compound  space group  system  functional  remark  result
amorphous Ga-Zn-O with Ga:Zn = 1:5  -  Zn atom (bonded to 5 O; 3.81 Å from the defect) at an O vacancy holding one H (charge -1; as H on metal; the missing O was bonded to 4 Zn; nearest metals Zn at 1.4 Å, Zn at 1.6 Å, Zn at 1.8 Å, Zn at 2.2 Å and Zn at 3.6 Å)  HSE06 on r²SCAN geometries  such values missed their lab check; a learned potential made the glass; metals trap two of the electrons, and in HSE06 such forms are almost never as stable as charge +1  nuclear quadrupole coupling constant C_Q of ⁶⁷Zn -12.8 MHz
clean W(110)  -  reaction LaCp3 → C15H14La* + H* (by C-H scission; LaCp3 = tris(cyclopentadienyl)lanthanum), simulation cell cross-section 1.13 nm²  optB88-vdW//r²SCAN+rVV10  not checked against measurements  ΔE_rxn (separated reactants → adsorbed products, surface annealed) -3.82 eV
amorphous SiN:H containing 20 at.% hydrogen (modeled as Si44N62H26)  -  reaction Si-N + HBr → Si-Br + H-N of one molecule with one Si-N bond, at one 1.79 Å bond picked for a low transition state, with the attacked Si bonded to 1 H and 3 N, and the leaving N to 1 H and 2 Si at angles of 119° and 126° to the bond, before the molecule comes  r²SCAN+rVV10  the glass is a bond-switching model  net charge on the attacked Si by Bader partitioning 3.00 e; net Bader charge on the departing N -1.95 e
amorphous In-Ga-Zn oxide (In:Ga:Zn = 2:1:1)  -  O atom (bonded to 1 In and 2 Ga at 1.82 to 2.14 Å), defect-free, quenched sample 4  r²SCAN  such values missed their lab check; a learned potential made the glass  nuclear quadrupole coupling constant C_Q of ¹⁷O 5.77 MHz; η (EFG) 0.21
a-Si2N2O  -  reaction Si-N + HF → Si-F + H-N of one molecule with one Si-N bond, one representative 1.75 Å bond, attacked Si coordinated by 2 O and 2 N, leaving N by 3 Si at 131° and 132° to that bond  rev-vdW-DF2 on r²SCAN+rVV10 geometries  barely checked against measurements; a learned potential made the glass; probably about 0.2 eV too low, to judge by coupled cluster on molecules  TS energy (relative to the isolated molecule and bare glass) 1.25 eV; activation energy relative to the molecule's lowest-energy state next to the bond 1.51 eV
TaN  P-6m2  Ag solute, rich limits from the elemental reference phases or the onset of spontaneous vacancy formation, neglecting secondary compound phases  PBEsol on r²SCAN geometries  the same calculation in r2SCAN missed its lab check; may not be converged with the cell's size; this route is in doubt  Ta-rich equilibrium activation enthalpy of diffusion via V_N, with its most stable site as the zero of energy 9.56 eV; Q (V_N mechanism, equilibrium, N-rich, from the most stable site) 17.57 eV
a-Ga2O3  -  reaction Ga-O + H2O → Ga-OH + H-O of one molecule with one Ga-O bond, in the activated complex formed at one typical 1.84 Å bond, where the attacked Ga has 4 O ligands and the departing O binds 3 Ga at 114° and 114° to that bond  r²SCAN+rVV10  a learned potential made the glass; other bonds change too; the attacked bond doesn't fully break  net charge on the attacked Ga by Bader partitioning 1.96 e; net Bader charge on the departing O -1.29 e; AIM charge on the oxygen atom from the reactant molecule -1.33 e; Bader charge on the transferred H atom 0.61 e
amorphous mixed oxide of indium, gallium and zinc in the atomic proportions 3:1:2  -  In atom (bonded to 6 O at 2.07 to 2.25 Å), quenched, defect-free, sample ID 5  LAK on r²SCAN geometries  such values missed their lab check, which had only other elements; a learned potential made the glass  quadrupole coupling constant C_Q of ¹¹⁵In -201 MHz
a free-standing (110) film of 6 cation layers cut from tetragonal (P42/nmc) HfO2  -  indexed on a 3.6 × 3.6 × 5.2 Å cell, with 1 NH3 taken up on each face per 26 Å² cell  HSE06 on r²SCAN+rVV10 geometries  not checked against measurements  polymorph energy of the bulk from which the slab was cut, measured from the monoclinic (P21/c) bulk 154.7 meV per cation
the reaction Co(CO)(NO)* → Co(CO)* + NO* on Si-terminated CoSi2(111)  -  -  harmonic transition-state theory on r²SCAN+rVV10//rev-vdW-DF2  the same calculation in rev-vdW-DF2 missed its lab check on barriers; the saddle has no imaginary mode on a rigid slab  log₁₀ of the forward rate constant kf (s⁻¹) at 200 °C 7.9; log₁₀ of the forward rate constant kf (s⁻¹) at 300 °C 8.9; log₁₀ of the forward rate constant kf (s⁻¹) at 400 °C 9.6; log10 kb (s⁻¹ per site, unit coverages) at 300 °C 7.7
SiH2Cl2 adsorbed on the fluorinated wurtzite ZnO(10-10) surface with a surface F density of 11.9 nm⁻²  -  coverage 0.75 per nm², reacted: split into SiH2FCl (with F from the surface, unbound) and Cl (on Zn), 1 Si-Cl bond opened  HSE06-D3//r²SCAN+rVV10  not checked against measurements; the surface is metastable, as it has a lower form; other products may be lower  E_ads for reactive adsorption from the gas phase (negative if exothermic) -1.47 eV
clean Cu(111)  -  reaction MoO2Cl2 → MoO2Cl* + Cl*, simulation cell cross-section 0.88 nm²  r²SCAN+rVV10  not checked against measurements  ΔE_rxn (separated reactants → adsorbed products, surface annealed) -1.91 eV